DFT results

At the DFT (PBEsol) level, InTi (space group P4/mmm) shows a cell volume per atom of 18.4 Å³ per atom.
According to DFT (PBEsol), AlO4Sb (space group Cmcm) has a ΔH_f of -1.89 eV per atom.
According to r2SCAN meta-GGA, Al2NbO8P (space group Cmmm) has a lowest zone-center optical phonon frequency (negative if imaginary) of -190.7 cm^-1, an orientationally averaged electronic relative permittivity ε_r,∞ of 4.294 and a n_∞ (orientational average) of 2.072.
According to r²SCAN+D3(BJ), HfS5SeZr2 (space group Cm) has a cell volume per atom of 23.1 Å³ per atom.
At the MACE-MPA-0 (machine-learned potential) level, Pd6SnTa (space group P4/mmm) shows a cell volume per atom of 16.1 Å³ per atom.
At the DFT (PBEsol) level, PbS2Sn (space group P4/mmm) shows a cell volume per atom of 24.6 Å³ per atom.
At the DFT (PBEsol) level, MgSe3Zn2 (space group I-4m2) (-1% equibiaxial strain in (001)) shows a cell volume per atom of 23.4 Å³ per atom.
According to DFT (PBEsol), STeTl (space group P1) (+1.5% equibiaxial strain in (001)) has a ΔE vs. the undeformed cell of 0.914 meV atom⁻¹ and a half-trace of the in-plane stress tensor (compression negative) of 0.341 GPa.
According to HSE06 hybrid DFT, BaPb2V6O18 (space group C2) (+3% shear strain between [001] and [010]) (remark: without LO-TO splitting) has a top zone-centre optical mode of 1022 cm^-1.
At the DFT-LDA level, InGeSb (space group R-3m) shows a density of electronic states g(E) within roughly 0.2 eV on either side of the Fermi level of 0.198 states/eV per atom.
According to r²SCAN0, HgHfI6 (space group R-3) has a calculated E_g (direct) of 2.522 eV.
According to Hartree-Fock+SOC, CdHgSTe (space group Pmm2) has a cell volume per atom of 32.4 Å³ per atom.
According to evGW0@r²SCAN, BO3PSr3 (space group P63/mmc) has a calculated bandgap energy of 3.61 eV.
According to HSE06 hybrid DFT, AlCuSr2 (space group R3m) (remark: without LO-TO splitting) has a top zone-centre optical mode of 244 cm^-1.
At the HSE06 hybrid DFT level, Cs4H4PdPt (space group Cmmm) shows an average distance from Pt to its 2 nearest neighbors of 1.669 Å.
At the HSE06 hybrid DFT level, H4PtSr2 (space group I4/mmm) (-1% equibiaxial strain in (001)) shows a calculated E_g (direct) of 1.806 eV, a ΔE vs. the undeformed cell of 0.881 meV atom⁻¹ and a half-trace of the in-plane stress tensor (compression negative) of -0.971 GPa.
According to DFT (PBEsol), Ba2Mg2As2O (space group I4/mmm) has a mass density of 5.003 g/cc, a mean nearest-neighbour distance of 2.551 Å, a lattice parameter a of 4.407 Å, a c-axis lattice parameter of 16.72 Å and a mean bond length between the Mg site and its 2 nearest neighbours of 2.203 Å.
At the r2SCAN meta-GGA level, AlIn2N4Sc (space group R-3m) (+1.2% equibiaxial strain in (0001)) shows a calculated bandgap energy of 2.20 eV.
At the r2SCAN meta-GGA level, S5SeSn3 (space group R3) (remark: doubtful: it includes the strain energy of another functional's geometry) shows a ΔH_f of -0.50 eV per atom.
At the PET-OMat-S (machine-learned potential) level, Sn4GeTe5 (space group I4) (+3.38% shear strain between [100] and [001]) (remark: doubtful: the cells may differ in a second way, such as a distortion that only some of them made, so their differences needn't come from the stated change; without LO-TO splitting) shows a top zone-centre optical mode of 132 cm^-1.
According to DFT (PBEsol), Cd5MgSe4Te2 (space group P31m) has a lowest zone-center optical phonon frequency (negative if imaginary) of 32.03 cm^-1.
According to BEEF-vdW, La2NSn (space group R-3m) (in the unit cell of Y2SnN) has a density of electronic states g(E) within roughly 0.2 eV on either side of the Fermi level of 0.559 states/eV per atom and an average v_F of 3.908 10⁵ m/s.
According to DFT (PBEsol), Ir6WZr (space group P-6m2) has a calculated bandgap energy of 0.00 eV.
According to rVV10, Mo2S5TeW (space group P3m1) (+0.5% equibiaxial strain in (0001)) has a ΔE vs. the undeformed cell of 0.670 meV atom⁻¹ and a half-trace of the in-plane stress tensor (compression negative) of 1.093 GPa.